DFT results

With HSE06 on r²SCAN geometries, we obtain for a Ga atom (bonded to 4 O; 3.93 Å from the defect) at an O vacancy holding one H (charge -1; as H on metal; the missing O was bonded to 1 In and 2 Ga; nearest metals Ga at 1.5 Å, In at 1.6 Å, Ga at 2.3 Å, Ga at 3.3 Å and In at 3.4 Å) in amorphous In-Ga oxide (In:Ga = 1:2) (remark: such values missed their lab check; a learned potential made the glass; metals trap two of the electrons, and in HSE06 such forms are almost never as stable as charge +1) a ⁷¹Ga quadrupolar coupling constant C_Q of -14.8 MHz.

With HSE06 on r²SCAN geometries, we obtain for a Ga atom (bonded to 4 O; 3.80 Å from the defect) at an O vacancy holding one H (charge +1; as H on metal; the missing O was bonded to 1 In, 1 Ga and 1 Zn; nearest metals Ga at 1.9 Å, In at 2.1 Å, Zn at 2.2 Å, Ga at 3.5 Å and Zn at 3.6 Å) in amorphous In-Ga-Zn oxide (In:Ga:Zn = 1:4:1) (remark: such values missed their lab check; a learned potential made the glass) a ⁷¹Ga quadrupolar coupling constant C_Q of 21.0 MHz.

Calculations on a Ga atom (bonded to 4 O at 1.80 to 1.87 Å) in amorphous Ga-Zn oxide (Ga:Zn = 5:1) (defect-free, quenched sample 7) with r²SCAN with semicore states (remark: such values missed their lab check; a learned potential made the glass) yield a ⁷¹Ga quadrupolar coupling constant C_Q of -8.6 MHz.

Calculations on a Ga atom (bonded to 4 O; 3.10 Å from the defect) at an O vacancy holding two H (charge +2; as one H on metal and a hydroxyl; the missing O was bonded to 2 Ga and 1 Zn; nearest metals Zn at 1.7 Å, Ga at 1.8 Å, Ga at 3.1 Å, Ga at 3.3 Å and Ga at 3.3 Å) in a-GaZnO (Ga:Zn = 2:1) with LAK on r²SCAN geometries (remark: such values missed their lab check; a learned potential made the glass; includes a lasting rearrangement of the glass) yield a ⁷¹Ga quadrupolar coupling constant C_Q of 18.9 MHz.

Calculations on a Ga atom (bonded to 5 O at 1.87 to 2.32 Å) in amorphous Ga-Zn oxide (Ga:Zn = 1:1) (defect-free, quenched sample 5) with LAK on r²SCAN geometries (remark: such values missed their lab check; a learned potential made the glass) yield a ⁷¹Ga quadrupolar coupling constant C_Q of 12.7 MHz.

With r²SCAN with semicore states, we obtain for a Ga atom (bonded to 5 O at 1.84 to 2.13 Å) in a-InGaZnO (In:Ga:Zn = 2:3:1) (non-defective cell, melt-quench realization 6) (remark: such values missed their lab check; a learned potential made the glass) a ⁷¹Ga quadrupolar coupling constant C_Q of 10.2 MHz.

Calculations on a Ga atom (with a share of the trapped electrons; neighbours O at 1.86, 1.89 and 1.95 Å; nearest metal Zn at 2.71 Å; 1.67 Å from the defect) at an O vacancy (charge 0; the missing O was bonded to 2 In, 1 Ga and 1 Zn; nearest metals Zn at 1.5 Å, Ga at 1.7 Å, In at 2.2 Å, In at 2.7 Å and In at 3.2 Å) in amorphous In-Ga-Zn oxide (In:Ga:Zn = 3:2:1) with HSE06 on r²SCAN geometries (remark: such values missed their lab check; a learned potential made the glass; the sign means little, as η is near 1) yield a ⁷¹Ga quadrupolar coupling constant C_Q of 13.0 MHz and an EFG asymmetry parameter η of 0.90.

With LAK on r²SCAN geometries, we obtain for a Ga atom (bonded to 4 O at 1.85 to 1.89 Å) (the 3rd highest in coupling of 3 such) in a-InGaO (In:Ga = 1:5) (non-defective cell, melt-quench realization 7) (remark: such values missed their lab check; a learned potential made the glass) a ⁷¹Ga quadrupolar coupling constant C_Q of 9.7 MHz.

Calculations on a Ga atom (bonded to 4 O; 3.20 Å from the defect) (the lower in coupling of 2 such) at an O vacancy holding one H (charge +1; as H on metal; the missing O was bonded to 3 Ga; nearest metals Ga at 1.8 Å, Ga at 1.8 Å, Ga at 3.3 Å, Ga at 3.4 Å and Ga at 3.4 Å) in a-InGaZnO (In:Ga:Zn = 1:3:2) with HSE06 on r²SCAN geometries (remark: such values missed their lab check; a learned potential made the glass) yield a ⁷¹Ga quadrupolar coupling constant C_Q of -19.6 MHz.

Calculations on a Ga atom (bonded to 5 O; 3.86 Å from the defect) at an O vacancy (charge +2; the missing O was bonded to 1 In and 2 Zn; nearest metals Zn at 2.0 Å, In at 2.0 Å, Zn at 2.1 Å, Ga at 3.5 Å and In at 3.7 Å) in a-InGaZnO (In:Ga:Zn = 1:2:1) with r2SCAN (remark: such values missed their lab check; a learned potential made the glass; includes a lasting rearrangement of the glass) yield a ⁷¹Ga quadrupolar coupling constant C_Q of 19.9 MHz and an EFG asymmetry parameter η of 0.16.

Calculations on a Ga atom (bonded to 5 O; 3.04 Å from the defect) at an O vacancy holding two H (charge 0; as two H on metals; the missing O was bonded to 3 In; nearest metals In at 1.9 Å, In at 2.1 Å, In at 2.3 Å, In at 3.1 Å and Ga at 3.4 Å) in a-InGaZnO (In:Ga:Zn = 2:1:1) with HSE06 on r²SCAN geometries (remark: such values missed their lab check; a learned potential made the glass) yield a ⁷¹Ga quadrupolar coupling constant C_Q of 17.3 MHz.

With r2SCAN, we obtain for a Ga atom (bonded to 5 O; 3.63 Å from the defect) at an O vacancy holding two H (charge +2; as one H on metal and a hydroxyl; the missing O was bonded to 3 In and 1 Zn; nearest metals In at 2.1 Å, In at 2.1 Å, Zn at 2.5 Å, In at 2.6 Å and Zn at 3.2 Å) in a-InGaZnO (In:Ga:Zn = 2:1:3) (remark: such values missed their lab check; a learned potential made the glass; the sign means little, as η is near 1) a ⁷¹Ga quadrupolar coupling constant C_Q of 9.2 MHz and an EFG asymmetry parameter η of 0.98.

With r2SCAN, we obtain for a Ga atom (bonded to 5 O; 3.87 Å from the defect) at an O vacancy (charge 0; the missing O was bonded to 3 Ga; nearest metals Ga at 1.4 Å, Ga at 1.5 Å, Ga at 2.8 Å, Ga at 3.2 Å and Ga at 3.3 Å) in amorphous-phase Ga<sub>2</sub>O<sub>3</sub> (remark: such values missed their lab check; a learned potential made the glass) a ⁷¹Ga quadrupolar coupling constant C_Q of 10.7 MHz and an EFG asymmetry parameter η of 0.77.

Calculations on a Ga atom (bonded to 4 O; 3.19 Å from the defect) at an O vacancy (charge 0; the missing O was bonded to 1 Ga and 3 Zn; nearest metals Ga at 1.6 Å, Zn at 1.7 Å, Zn at 2.6 Å, Zn at 2.8 Å and Ga at 3.2 Å) in a-GaZnO (Ga:Zn = 1:5) with r2SCAN (remark: such values missed their lab check; a learned potential made the glass) yield a ⁷¹Ga quadrupolar coupling constant C_Q of 21.0 MHz and an EFG asymmetry parameter η of 0.41.

Calculations on a Ga atom (bonded to 4 O at 1.80 to 1.90 Å) in a-InGaZnO (In:Ga:Zn = 5:1:3) (non-defective cell, melt-quench realization 6) with r²SCAN with semicore states (remark: such values missed their lab check; a learned potential made the glass) yield a ⁷¹Ga quadrupolar coupling constant C_Q of -21.9 MHz.

With HSE06 on r²SCAN geometries, we obtain for a Ga atom (bonded to 4 O; 3.26 Å from the defect) at interstitial H (charge -1; as H on metal; nearest metals Ga at 1.7 Å, Zn at 1.7 Å, Zn at 2.7 Å, Ga at 3.3 Å and Ga at 3.3 Å) in amorphous-phase InGaZnO<sub>4</sub> (remark: such values missed their lab check; a learned potential made the glass; usually not the lowest form at this charge; includes a lasting rearrangement of the glass) a ⁷¹Ga quadrupolar coupling constant C_Q of 10.6 MHz.

With r²SCAN with semicore states, we obtain for a Ga atom (bonded to 4 O at 1.80 to 1.88 Å) in amorphous In-Ga oxide (In:Ga = 1:1) (defect-free, quenched sample 5) (remark: such values missed their lab check; a learned potential made the glass) a ⁷¹Ga quadrupolar coupling constant C_Q of 14.0 MHz.

With r2SCAN, we obtain for a Ga atom (bonded to 4 O; 2.27 Å from the defect) at interstitial H (charge -1; as a hydroxyl; nearest metals Ga at 2.3 Å, Zn at 2.6 Å, In at 2.7 Å, Ga at 2.8 Å and In at 2.8 Å) in a-InGaZnO (In:Ga:Zn = 3:1:2) (remark: such values missed their lab check; a learned potential made the glass; it may ionize in a larger cell; metals trap two of the electrons, and in HSE06 such forms are almost never as stable as charge +1; the sign means little, as η is near 1) a ⁷¹Ga quadrupolar coupling constant C_Q of 13.1 MHz and an EFG asymmetry parameter η of 0.94.

Calculations on a Ga atom (bonded to 4 O; 3.97 Å from the defect) at an O vacancy (charge 0; the missing O was bonded to 1 Ga and 3 Zn; nearest metals Ga at 1.4 Å, Zn at 1.7 Å, Zn at 1.7 Å, Zn at 2.3 Å and Zn at 3.3 Å) in a-InGaZnO (In:Ga:Zn = 1:1:2) with LAK on r²SCAN geometries (remark: such values missed their lab check; a learned potential made the glass; the sign means little, as η is near 1) yield a ⁷¹Ga quadrupolar coupling constant C_Q of 12.8 MHz.